Calculations on monoclinic V3CrP4 (Pm, No. 6) (ε_biax = +1% in the (001) plane) with PBEsol+DMFT yield a largest long-lived d-shell local moment in the paramagnetic state of 0.338 μ_B, a max. instantaneous d moment of 1.997 μ_B and a ratio of the quasiparticle effective mass to the band mass of 1.347.

Calculations on monoclinic Be3Pb3S2Se4 (Cm, No. 8) (uniaxial strain ∥ [010]: -1.5%) with GLLB-SC (remark: doubtful) yield a m_e* of 1.07 m0.

Calculations on trigonal ordered ScSb0.5As0.25P0.25 (P-3m1, No. 164) with BEEF-vdW yield an average DOS within approximately ±0.2 eV of the Fermi level of 0.276 states/eV per atom.

With HSE06+D3(BJ), we obtain for orthorhombic AlGaSe3 (Cmc21, No. 36) (ε_biax = +1.2% in the (010) plane) a computed direct band gap of 2.536 eV.

With PBEsol, we obtain for orthorhombic Ti5Co6Ir (Cmmm, No. 65) a frequency of the lowest Γ-point optical mode (negative values denote imaginary frequencies) of 12.81 cm^-1.

With LDA, we obtain for rhombohedral SrPbSbBr (R3m, No. 160) a m_e* of 0.23 m0.

Calculations on tetragonal Zr2TaHfGe2 (P4mm, No. 99) with HSE06 yield a B_0 of 141 GPa.

Calculations on orthorhombic Sn3MgSe3Te (Pmm2, No. 25) with MACE-MPA-0 (machine-learned potential) yield a frequency of the lowest Γ-point optical mode (negative values denote imaginary frequencies) of -95.99 cm^-1.

With LAK, we obtain for Al4B2P5Sb (P3m1) (remark: doubtful) an average DOS within approximately ±0.4 eV of the Fermi level of 0.104 states/eV per atom.

Calculations on orthorhombic V3WO8 (Immm, No. 71) with r2SCAN yield a net spin moment of 0.42 Bohr magnetons per atom.

Calculations on tetragonal Cu4Au4Ge (I4/mmm, No. 139) with LDA yield a heat of formation of 0.05 eV per atom.

With r2SCAN, we obtain for orthorhombic Cu6Ir (Fmmm, No. 69) a cell volume per atom of 12.2 Å3/atom.

Calculations on tetragonal CrLaCl2F4 (I4/mmm, No. 139) (ferromagnetic (110) planes stacked antiferromagnetically) with PBEsol yield a net spin moment of 0.00 Bohr magnetons per atom.

Calculations on WCrNi (Imma) (-2% biaxial strain in the (010) plane) with optPBE-vdW yield a cell volume per atom of 12.5 Å3/atom.

With MS-PBEl, we obtain for LaCuF6 (R-3m) a maximum atom-resolved spin moment of 1.156 μ_B.

Calculations on Cs2CeCl6 (Fm-3m) with r2SCAN yield a computed direct band gap of 1.981 eV.

Calculations on tetragonal RuMnSe2 (P-4m2, No. 115) with rev-vdW-DF2 yield an average DOS within approximately ±0.2 eV of the Fermi level of 0.579 states/eV per atom, an avg. Fermi velocity v_F of 3.112 10⁵ m/s, a degree of spin polarisation around E_F of -15.42 %, a maximum atom-resolved spin moment of 2.515 μ_B, a magnetocrystalline anisotropy energy (MAE, easy axis positive) of -0.010 meV atom⁻¹ and a volumetric magnetocrystalline anisotropy K_mc (positive for easy axis, negative for easy plane) of -0.081 MJ/m³.

Calculations on monoclinic C2As2F12N2Te4 (P21/c, No. 14) (2 GPa) with HSE06+D3 yield an a of 6.399 Å, a lattice parameter b of 10.18 Å, a cell parameter along the c axis of 12.66 Å, a mass per unit volume of 4.126 g/cm^3, an average nearest-neighbor distance of 1.796 Å and a smallest first-neighbour distance of nitrogen of 1.153 Å.

Calculations on orthorhombic AgCoFeV (Pmmm, No. 47) with PBEsol (remark: doubtful) yield a B_0 of 181 GPa.

With PBEsol, we obtain for GdGaO3 (Pm-3m) (on the lattice of LaGaO3) a spectral reflectance at 589 nm of 20.20 %, a 589 nm refractive index of 2.536, a k at 589 nm of 0.457, a 193 nm refractive index of 2.499 and a k at 193 nm of 1.603.

Calculations on tetragonal Ni9CoSn2 (P4/mmm, No. 123) with PBEsol yield a net spin moment of 0.38 Bohr magnetons per atom.

With PBEsol, we obtain for orthorhombic ordered Ga0.5Al0.5P0.5As0.5 (Pmm2, No. 25) (ε_biax = -2% in the (001) plane) an energy difference ΔE with respect to the unstrained lattice of 7.002 meV atom⁻¹ and an average in-plane stress (σ_xx + σ_yy)/2 (tensile > 0) of -2.609 GPa.

With MS1, we obtain for rhombohedral Ni3PtO6 (R3, No. 146) (remark: not the ground state) a maximum atom-resolved spin moment of 1.575 μ_B.

Calculations on C22H12Te4 (P-1) with r2SCAN+D3(BJ) (remark: doubtful: two programs disagree under rVV10) yield a cell parameter along the c axis of 17.87 Å.